First-principles data

At the DFT-LDA level, hexagonal As2 La2 Pt1 [P63/mmc] shows a DOS near EF (about ±0.2 eV) of 0.215 states/eV per atom.
At the r2SCAN meta-GGA level, trigonal Mo4 Nb2 W3 [P-3m1] shows a DOS near EF (about ±0.2 eV) of 0.383 states/eV per atom.